Computed values

Crystal, Symmetry, Method, Permittivity at 633 nm (ε1), Permittivity at 633 nm (ε2)
In3Pt12Zr, P4/mmm, r²SCAN, 6.4, 39
Pd7As2Te, I4/mmm, r²SCAN, -4.4, 14
PdVTa, P4/nmm, r²SCAN, 4.8, 30
Rh2MoW, Pmm2, r²SCAN, 8.4, 28
CuPt3Mg2Si4, P-4m2, r²SCAN, -10, 10
Zr2CoPTe, P63/mmc, r²SCAN, 11, 14
InRu2Sc2, Immm, r²SCAN, -1.3, 22
AlMgLa2, Imm2, r²SCAN, -9.6, 25
CrCo2Ge, Fm-3m, r²SCAN, 19, 17
Ga3NiLa4, Pmm2, r²SCAN, -1.7, 24
La2Ag3Al, Cm, r²SCAN, -7.7, 15
Al6Pt3Ca, P2_1/m, r²SCAN, -1.5, 15
Zn3AgPt4Ba2, P-4m2, r²SCAN, -1.0, 14
CuNi4Ge, C2/m, r²SCAN, -7.4, 16
RuZrHf, I4mm, r²SCAN, 9.7, 21
La2Ir4SbAs3, P-4m2, r²SCAN, 4.1, 18